Simulation summary

GeSnSSe (space group R3m), at 4 GPa
functional: GGA-PBEsol
lattice constant a: 3.910 Å
unit cell dimension c: 19.34 Å
mass density: 5.881 g/cm3
avg. NN distance rNN: 2.717 Å
minimum first-shell coordination distance d_min of Sn: 2.757 Å
longest Sn–neighbour distance in the first coordination sphere: 2.939 Å